KCuTeN2 [P-4m2]; optB88-vdW (remark: doubtful); density of states N(E) averaged over approximately EF ± 0.2 eV 0.407 states/eV per atom
ordered Mg₀.₅Zn₀.₅ [R3̄m]; DFT (PBEsol); density of states N(E) averaged over approximately EF ± 0.2 eV 0.387 states/eV per atom; average vF 11.40 10⁵ m/s
InAl2 [Immm]; DFT (LDA) (remark: doubtful: the k-mesh, or the interpolation on it, may be too coarse); density of states N(E) averaged over approximately EF ± 0.2 eV 0.458 states/eV per atom; average vF 12.64 10⁵ m/s
KHg2 [Imma], +2.4% uniaxial strain along [100], other dimensions held; DFT (PBEsol); density of states N(E) averaged over approximately EF ± 0.2 eV 0.529 states/eV per atom
Pt₂CoFe [Cmmm]; DFT (LDA); density of states N(E) averaged over approximately EF ± 0.2 eV 1.002 states/eV per atom; average vF 3.157 10⁵ m/s; spin polarization near EF -59.38 %; max. atomic spin moment ms 2.952 Bohr magnetons
Bi₂Cd₂AuAg [R3m]; DFT (PBEsol); density of states N(E) averaged over approximately EF ± 0.2 eV 0.365 states/eV per atom
Ga₃InN₃Sb [P3m1], +2% biaxial strain in the (0001) plane; vdW-DF-cx; density of states N(E) averaged over approximately EF ± 0.2 eV 0.162 states/eV per atom
B2 nickel monoaluminide [Pm3̄m], +4.5% shear strain between [110] and [001]; DFT (r2SCAN); density of states N(E) averaged over approximately EF ± 0.2 eV 0.397 states/eV per atom; average vF 7.524 10⁵ m/s; strain-induced change in total energy 9.791 meV atom⁻¹; shear stress 6.000 GPa
PdPtSi [I4̄m2]; WC; density of states N(E) averaged over approximately EF ± 0.2 eV 0.424 states/eV per atom; average vF 6.846 10⁵ m/s
Pd (palladium) [Fm3̄m], at 1.5 GPa; DFT (LDA); density of states N(E) averaged over approximately EF ± 0.2 eV 2.182 states/eV per atom; average vF 2.937 10⁵ m/s
CdPbAs2 [P-4m2], at 2 GPa; DFT (LDA) (remark: doubtful); density of states N(E) averaged over approximately EF ± 0.2 eV 0.167 states/eV per atom
BiTiCa₂O₆ [Fm3̄m]; DFT (LDA); density of states N(E) averaged over approximately EF ± 0.2 eV 0.188 states/eV per atom